{"compound": "rhombohedral Sc₂Bi₃Sb₃S₁₂", "space_group": "R3", "method": "r2SCAN+SOC", "remark": "doubtful: it includes the strain energy of another functional's geometry", "energy of mixing from ScBi3S6 and ScSb3S6 in the R-3 structure [meV/atom]": 0.377}